Computed values

Task: estimate the PBEsol result for Cu3 Sc3 Se8 Si1 [P-4].
Answer: formation energy -0.82 eV per atom

Q: What does PBEsol give for Co1 Rh3 [P63/mmc] (remark: doubtful)?
A: The net magnetic moment is 0.81 μB per atom.

Q: What does PET-OMAD-S (machine-learned potential) give for CsGeBiI6 [P312]?
A: The volume is 49.0 Å³ per atom.

Task: estimate the MS1 result for Hf2 Se3 Te3 Ti1 [P3m1] (remark: doubtful: the average over energy may be far from the value at the Fermi level itself, and can even change the other way).
Answer: density of states within about 0.2 eV of the Fermi level 0.236 states/eV per atom

Q: What does vdW-DF-cx give for ordered Sc0.625Ga0.375N [P2/m] (remark: doubtful: it includes the strain energy of another functional's geometry)?
A: The formation energy is -1.59 eV per atom.

Task: estimate the HSE06 result for Al12 Co1 Ni1 [P-1] (-1.2% uniaxial strain along [001]).
Answer: calculated band gap 0.00 eV

Task: estimate the MS-B86bl result for Cd1 Pb3 Se4 [P4/mmm] (-4.5% uniaxial strain along [110], other dimensions held).
Answer: density of states within about 0.2 eV of the Fermi level 0.031 states/eV per atom

Q: What does HISS give for C1 W3 [Pnma]?
A: The density of states within about 0.4 eV of the Fermi level is 0.253 states/eV per atom.

Q: What does HSE06 give for alpha-W (-1.5% uniaxial strain along [110])?
A: The density of states within about 0.2 eV of the Fermi level is 0.284 states/eV per atom and the mean Fermi velocity is 10.26 10⁵ m/s.

Task: estimate the MACE-MPA-0 (machine-learned potential) result for Sb1 Sc5 [Cmmm] (remark: without LO-TO splitting).
Answer: highest zone-center phonon frequency 207 cm⁻¹

Q: What does HSE06 give for Al4 N1 P2 Sb1 [Pm] (on the lattice of Ga4NP2Sb)?
A: The density of states within about 0.2 eV of the Fermi level is 0.074 states/eV per atom.

Q: What does HSEsol give for Pd1 Sn1 Ti6 [P-3]?
A: The density of states within about 0.4 eV of the Fermi level is 0.665 states/eV per atom.

Task: estimate the PET-OMAD-S (machine-learned potential) result for LiCd2ScTe4 [I-42m].
Answer: shear modulus (Hill average) 7.82 GPa, Young's modulus (Hill average) 21.63 GPa, elastic constant C11 38.50 GPa, elastic constant C12 28.94 GPa, elastic constant C13 27.06 GPa and elastic constant C33 36.46 GPa

Task: estimate the PBEsol+DMFT result for CoPtCu3Al3 [P4mm] (on the lattice of CoPtNi3Al3).
Answer: largest lasting moment of a d shell in the paramagnet 0.259 μB, largest instantaneous moment of a d shell 1.306 μB and mass enhancement of the quasiparticles 1.318

Q: What does PBEsol+DMFT give for Nb [Fd-3m]?
A: The largest lasting moment of a d shell in the paramagnet is 0.106 μB, the largest instantaneous moment of a d shell is 1.770 μB and the mass enhancement of the quasiparticles is 1.110.

Task: estimate the r²SCAN+SOC result for Ba2 Ge1 Si1 Sr2 [P-4m2].
Answer: calculated band gap 0.29 eV